Computed values

Calculations on an In atom (neighbours O at 2.10, 2.11 and 2.13 Å; nearest metal Zn at 3.08 Å; 2.24 Å from the defect) with the most spin in its sphere at an O vacancy holding one H (charge 0; as H on metal; the missing O was bonded to 1 In, 1 Ga and 2 Zn; nearest metals Ga at 1.9 Å, Zn at 2.0 Å, In at 2.2 Å, Zn at 2.7 Å and Ga at 3.5 Å) in underdense amorphous InGaZnO4 of density 5.53 g/cm³ with r²SCAN (remark: not checked against measurements; a learned potential made the glass; it may ionize in a larger cell; this method's Ga and In couplings were 30 to 70% too small in two measured radicals; the isotropic part lacks core polarization; this form is never the stable one in HSE06) yield an isotropic hyperfine constant A_iso of ¹¹⁵In of 6566 MHz, a principal value of A(¹¹⁵In) with the smallest magnitude of 6486 MHz, a principal ¹¹⁵In hyperfine coupling constant of intermediate magnitude of 6488 MHz and a strongest principal hyperfine coupling to the indium-115 nucleus of 6725 MHz.
With r2SCAN ΔSCF on r2SCAN+rVV10 geometries, we obtain for a C atom (in C2H6ClSi; bonded to 3 H and Si; one of 2 alike) of reacted SiMe2Cl2 (split into C2H6ClSi (on O) and Cl (with no bond to the surface)) on amorphous Al2O3 surface with OH at an areal density of 7.2 nm⁻² (coverage = 0.90/nm2) (remark: not checked against measurements; one small patch, and a learned potential made the glass; the surface is metastable, as it has a lower form; other products may be lower) a core-level C 1s binding-energy shift (relative to C bonded to 3 H and Si in gaseous SiMe2Cl2) of -1.37 eV, an initial-state part of the C 1s shift (relative to C bonded to 3 H and Si in gaseous SiMe2Cl2) of -0.50 eV and a final-state (screening) part of the C 1s shift (relative to C bonded to 3 H and Si in gaseous SiMe2Cl2) of -0.87 eV.
Calculations on the V_N–Si_N center in β-silicon nitride (P6_3/m) (lowest-energy configuration for each charge state) with HSE (remark: not checked against measurements) yield a relaxation volume ΔV_rel of the +1 charge state, Fermi energy at the valence band edge of 10.3 Å3 and a relaxation volume in charge state +1 with the Fermi level at the conduction band minimum of 12.5 Å3.
Calculations on a single Sn-for-Co substitution 0.1 Å under the mixed Co–Si termination of CoSi(100) (Sn shifts off the site during geometry optimization) with RPBE on rescaled rev-vdW-DF2 geometries (remark: the same calculation in rev-vdW-DF2 missed its lab check on pure metals; metastable, as the impurity lies lower away from the site) yield an E_seg (vs. equivalent site 4.3 Å deep, negative when this site is preferred) of -4.34 eV.
With r2SCAN-D4//PBE0-D3(BJ), we obtain for the gas-phase reaction MoO(NEtMe)4 → MoO(NEtMe)3 + NEtMe (remark: not checked against measurements) a BDE at 298 K of 159.2 kJ/mol.
Calculations on the Mg_i defect in diamond (carbon) (N_defect = 1E+20 cm-3, zero defect charge) with PBEsol (partly with r2SCAN force constants) + T-matrix and Boltzmann transport (remark: the same calculation in r2SCAN missed its lab check; from a small supercell, whose images affect the defect strongly) yield a phonon thermal conductivity at 300 K with mean free paths limited to 20 nm by boundary scattering of 54.9 W/(m·K), a phonon thermal conductivity at 300 K with mean free paths limited to 100 nm by boundary scattering of 120 W/(m·K) and a phonon thermal conductivity at 300 K with mean free paths limited to 1000 nm by boundary scattering of 199 W/(m·K).
With DD-r2SCAN + one-dimensional multiphonon theory with HSE06 coupling, we obtain for the V_O–Nb_Hf center in m-hafnia (O site with 4 Hf ligands, mean bond length 2.20 Å, net spin moment 1 μB when the charge is -2 and 2 μB when it is -3, metastable geometry at charge -3) (remark: such values missed their lab check badly, and real capture can be far faster) a direct multiphonon electron capture cross-section at 300 K, charge state -2 of 1e-18 cm².
Calculations on a Ga atom (bonded to 4 O; 2.35 Å from the defect) at interstitial H (charge +1; as a hydroxyl; nearest metals Zn at 2.2 Å, Ga at 2.4 Å, Zn at 2.4 Å, In at 2.6 Å and In at 2.8 Å) in amorphous mixed oxide of indium, gallium and zinc in the atomic proportions 2:1:1 with r²SCAN (remark: not checked against measurements; a learned potential made the glass; without the cell's charged background, about 0.2 eV higher per unit of positive charge; with the core hole its sign may differ) yield an initial-state ΔBE(Ga 1s) vs. the Ga mean in the defect-free film of 0.06 eV and an initial-state Ga 1s core-level binding energy shift relative to the same atom in the defect-free structure of 0.22 eV.